Computed values

WPt3Cu2 (space group P4/mmm) | DFT-PBEsol | K0 246 GPa
B2 ruthenium monoaluminide, uniaxial [111] strain of -4.5% | DFT-r2SCAN (remark: without LO-TO splitting) | top zone-centre optical mode 396 cm^-1